Calculated properties

CuAlGe (No. 216), neutral Cu on the Ge site, 24-atom cell; optB86b-vdW; density of states within about 0.4 eV of the Fermi energy: 0.290 states/eV per atom
RuAl<sub>5</sub> (No. 140); HSE03; density of states within about 0.4 eV of the Fermi energy: 0.383 states/eV per atom